compound	space group	theory	shear modulus [GPa]	Young's modulus [GPa]	Poisson ratio	density [g/cm³]	hydrostatic bulk modulus [GPa]	universal anisotropy index
Ba2PdCuN	P4/mmm	DFT (r2SCAN)	28.3	73.0	0.29	6.46	58.0	1.3
TiAl8	I4/mmm	DFT (r2SCAN)	22.7	63.2	0.39	3.05	97.0	0.87
ordered AgTe1.5S0.5	Cc	r2SCAN+rVV10	14.7	36.1	0.23	6.69	17.4	2.4
Sc12Ir3Br16	P-1	r2SCAN+rVV10	11.0	27.2	0.24	4.64	14.3	2.9
TaRh2Pd	P4/mmm	DFT (r2SCAN)	128	332	0.29	14	266	0.36
Ta4In	C2/m	DFT (r2SCAN)	60.7	163	0.35	14.9	176	1.5
Ba2Pt3InGa4	P-4m2	DFT (r2SCAN)	20.5	56.8	0.39	9.48	82.3	1.8
Cr2PSe6	P-31m	r2SCAN+rVV10	15.0	40.4	0.35	5.38	37.4	4.7
NbMo2Se2S4	R3m	r2SCAN+rVV10	33.2	82.7	0.24	5.44	39.9	5.0
C8H10N2O3	Cc	r2SCAN+rVV10	4.9	12.9	0.32	1.45	11.2	4.0
Ba3Sn5	Cmcm	DFT (r2SCAN)	19.7	49.1	0.25	5.86	32.2	0.10
Sr2Au4ZnAl3	P-4m2	DFT (r2SCAN)	22.5	61.8	0.37	8.65	79.8	0.89